SiClI3* → SiI3* + Cl* on the Si-terminated Mo5Si3(110) surface was studied in optB88-vdW//rev-vdW-DF2 (remark: not checked against measurements), where its reaction energy (each species adsorbed separately) equals -0.31 eV.

Within r²SCAN, an O atom (bonded to 3 In; 2.65 Å from the defect) at an O vacancy holding one H (charge -1; as H on metal; the missing O was bonded to 3 In and 1 Ga; nearest metals In at 2.2 Å, In at 2.6 Å, Ga at 2.7 Å, In at 2.8 Å and In at 3.3 Å) in amorphous In-Ga-Zn-O (In:Ga:Zn = 5:1:6) (remark: such values missed their lab check; a learned potential made the glass; it may ionize in a larger cell; metals trap two of the electrons, and in HSE06 such forms are almost never as stable as charge +1) is found to have a quadrupole coupling C_Q of ¹⁷O of 4.46 MHz and a field-gradient asymmetry η of 0.55.

Si2N2O (space group Cmc2_1, orthorhombic) (sinoite-type, axes ordered c < b < a, [010] uniaxial tension, transverse and shear stresses relaxed) was studied in r²SCAN, where its transverse strain (along [100], at 30% tensile strain) equals -7.8 %, its transverse strain (along [100], at 31.2% tensile strain) equals -7.9 %, its transverse strain (along [100], at 31.9% tensile strain) equals -7.9 % and its transverse strain (along [100], at 32.5% tensile strain) equals -7.8 %.

Within DD-RSH-CAM, N at the Te position in α-GeTe (space group R3m, rhombohedral) is found to have a distance from the N atom to its nearest neighbour, Ge (charge -3) of 1.91 Å and a displacement of the N atom from the lattice site (charge -3) of 1.21 Å.

Within harmonic transition-state theory on optB88-vdW//rev-vdW-DF2, the reaction Co(CH2CHCH2)(CO)3* + H* → Co(CO)3* + CH3CHCH2* on Si-terminated CoSi2(111) precovered with 8.1 H per nm² (A = 1.49 nm²) (remark: the same calculation in rev-vdW-DF2 missed its lab check on clean surfaces' barriers; the layer has a lower arrangement that the search missed; the barrier may be far too high, as the path may not begin at the reactant's lowest pose; only an estimate, as no saddle converged; may be too fast, as any rise to the separated fragments isn't counted) is found to have a log10 of the forward rate constant in s⁻¹ (200 °C, per site at unit coverages) of -8.2, a log10 of the forward rate constant in s⁻¹ (300 °C, per site at unit coverages) of -4.4 and a log10 of the forward rate constant in s⁻¹ (400 °C, per site at unit coverages) of -1.8.

Within harmonic transition-state theory on RPBE//rev-vdW-DF2, SiCH3(ads) → CH3(ads) + Si(ads) on Al/Cu-terminated θ-CuAl2(101) is found to have a log10 of the forward rate constant in s⁻¹ (200 °C) of 0.7, a log10 of the forward rate constant in s⁻¹ (300 °C) of 2.7, a log10 of the forward rate constant in s⁻¹ (400 °C) of 4.1 and a log10 of the backward rate constant in s⁻¹ (300 °C, per site at unit coverages) of 4.4.

S-doped GaAlAs2 (P-4m2, 3.12% of As sites substituted, 6.8×10²⁰ cm⁻³) (ordered alloy, neutral dopants in a periodic supercell, undoped r2SCAN lattice parameters, without SOC) was studied in r²SCAN (remark: not checked against measurements), where its number of free electrons per dopant equals 1.

Sc at the Zr position neighboring interstitial H in monoclinic ZrO2 (space group P2_1/c, monoclinic) (charge -1, spin 1/2, about C1 symmetry, nucleus: H with 1 O at 0.98 Å and 1 Sc at 2.27 Å, part of the defect, 2.6 Å from the atom with the most spin) was studied in r2SCAN on HSE06 geometries (remark: this charge is never the stable one), where its isotropic ¹H hyperfine coupling a equals -2.00 MHz, its axial ¹H hyperfine coupling b (A∥ = a + 2b) equals -3.15 MHz and its net spin on the atom (in its Voronoi cell) equals 0.049 electrons.

Within TASK, an O vacancy near the interface of ZrO2/SiO2 on Si(001) (2.3 Å into the amorphous SiO2 from interface 3, the second interface of SiO2 with ZrO2, at a site bonded to 2 Si) (remark: one site in one model; a metastable level in HSE06; includes a wider rearrangement of the stack; not converged with the cell's size; the same calculation in HSE06 missed its lab check) is found to have a transition level above valence band of Si (+2/+1) of 0.15 eV.

In on Hf's site next to interstitial Cu in monoclinic HfO2 (space group P21/c) (charge 0) was studied in r²SCAN (remark: such values missed their lab check), where its initial-state O 1s binding-energy shift from the perfect crystal (one atom 3.0 Å from the defect's centre, the highest in value of 3 sorts there) equals 0.53 eV, its initial-state O 1s binding-energy shift from the perfect crystal (one atom 3.2 Å from the defect's centre) equals -0.08 eV, its initial-state O 1s binding-energy shift from the perfect crystal (one atom 3.5 Å from the defect's centre) equals 0.05 eV, its initial-state O 1s binding-energy shift from the perfect crystal (one atom 5.4 Å from the defect's centre) equals 0.14 eV and its initial-state O 1s binding-energy shift from the perfect crystal (one atom 5.7 Å from the defect's centre) equals 0.12 eV.

the transition state of the gas-phase reaction CoCp(CO)2 + SiF(OSiH3)3 → CoF(CO)2 + Si(OSiH3)3(cyclo[CHCHCHCHCH]) (singlet path, step 2 of 2; second reactant: a molecular model of a fluoride; surface modeled: silica) was studied in ωB97X-D3(BJ) (remark: another of the model's groups binds in the highest saddle, which may lie too low), where its Co-C distance (bond that the reaction breaks) equals 2.04 Å, its Co-C Mayer bond order (bond that the reaction breaks) equals 2.36, its Si-F distance (bond that the reaction breaks) equals 1.96 Å, its Si-F Mayer bond order (bond that the reaction breaks) equals 0.46, its Co-F distance (bond that the reaction forms) equals 2.00 Å and its Co-F Mayer bond order (bond that the reaction forms) equals 0.38.

Within harmonic transition-state theory on RPBE//rev-vdW-DF2, CH3CH(CH3)NH2* → CH3CH(CH2)NH2* + H* on the Al-terminated NiAl(100) surface is found to have a log10 of the forward rate constant in s⁻¹ (200 °C) of 0.6, a log10 of the forward rate constant in s⁻¹ (300 °C) of 2.6, a log10 of the forward rate constant in s⁻¹ (400 °C) of 4.0, a log10 of the backward rate constant in s⁻¹ (300 °C, per site at unit coverages) of -2.6 and a log10 of the reaction probability per collision from the gas (300 °C) of -7.8.